{"compound": "gas-phase reaction HfF3(OH) → HfF2(OH) + F", "method": "a collision-limit estimate on r²SCAN-D4//PBE0-D3(BJ)", "remark": "not checked against measurements", "log10 of an upper bound on the high-pressure rate constant in s⁻¹ (200 °C)": -55.7, "log10 of an upper bound on the high-pressure rate constant in s⁻¹ (300 °C)": -43.0, "log10 of an upper bound on the high-pressure rate constant in s⁻¹ (400 °C)": -34.1}